First-principles data

Q: What does TPSS give for Sr2Ga3Al5 (P2) (-3.6% uniaxial strain along [001], other dimensions held)?
A: The mean density of states in a window of roughly ±0.2 eV centred on EF is 0.218 states/eV per atom.

Task: estimate the GGA-PBE result for MoReO6 (#123) (-1% isotropic strain within the (001) plane).
Answer: mean density of states in a window of roughly ±0.2 eV centred on EF 0.156 states/eV per atom, E(ε) − E(0) 5.398 meV per atom and mean in-plane stress σ∥ (positive = tensile) -6.514 GPa

Task: estimate the optB88-vdW result for AlP (aluminum phosphide) (#225) (at the lattice parameters of AlAs).
Answer: mean density of states in a window of roughly ±0.2 eV centred on EF 0.445 states/eV per atom and mean carrier speed at the Fermi energy 5.918 10⁵ m/s

Task: estimate the AM05 result for TiS2 (titanium disulfide) (#164).
Answer: mean density of states in a window of roughly ±0.2 eV centred on EF 0.194 states/eV per atom and mean carrier speed at the Fermi energy 3.464 10⁵ m/s

Q: What does GGA-PBEsol give for Ti3TaSi4 (#47) (-3% [001] uniaxial strain, lateral dimensions fixed)?
A: The mean density of states in a window of roughly ±0.2 eV centred on EF is 0.595 states/eV per atom and the uniaxial stress (tension positive) is -8.829 GPa.

Task: estimate the optB88-vdW result for fluorite-type tin dioxide (#225).
Answer: mean density of states in a window of roughly ±0.2 eV centred on EF 0.021 states/eV per atom

Task: estimate the LAK result for L12 SnPt3 (#221).
Answer: mean density of states in a window of roughly ±0.2 eV centred on EF 0.278 states/eV per atom and mean carrier speed at the Fermi energy 3.098 10⁵ m/s

Task: estimate the r²SCAN result for BiSn (#194).
Answer: mean density of states in a window of roughly ±0.2 eV centred on EF 0.455 states/eV per atom

Task: estimate the GGA-PBE result for Pb3Ge2Sn (#156).
Answer: mean density of states in a window of roughly ±0.2 eV centred on EF 0.199 states/eV per atom

Task: estimate the MS2 result for MoTi3N2 (#44) (+1.5% strain applied along the [010] axis).
Answer: mean density of states in a window of roughly ±0.2 eV centred on EF 0.708 states/eV per atom

Q: What does vdW-DF-cx give for HfZr2TiN4 (C2/m) (+2% uniaxial strain along [001])?
A: The mean density of states in a window of roughly ±0.2 eV centred on EF is 0.372 states/eV per atom.

Task: estimate the LAK result for NiPtAs (#129).
Answer: mean density of states in a window of roughly ±0.2 eV centred on EF 0.738 states/eV per atom